Calculated properties

When SbB3P4 (Amm2) is calculated with HSE, the theoretical energy band gap is 0.00 eV.